Q: What does r²SCAN give for an In atom (with a share of the trapped electrons; neighbours O at 2.10, 2.18, 2.34 and 2.35 Å; nearest metal In at 3.03 Å; 3.65 Å from the defect) at interstitial H (charge -1; as a hydroxyl; nearest metals Ga at 2.4 Å, In at 2.8 Å, In at 2.8 Å, Ga at 2.9 Å and Zn at 2.9 Å) in amorphous InGaZnO4 of low density (5.53 g/cm³) (remark: not checked against measurements; a learned potential made the glass; it may ionize in a larger cell; metals trap two of the electrons, and in HSE06 such forms are almost never as stable as charge +1; includes a lasting rearrangement of the glass; without the cell's charged background, about 0.2 eV higher per unit of positive charge; with the core hole its sign may differ)?
A: The initial-state In 1s binding energy relative to the average for indium in the defect-free film is 0.34 eV and the defect-induced initial-state shift in the In 1s binding energy of the same atom is 0.20 eV.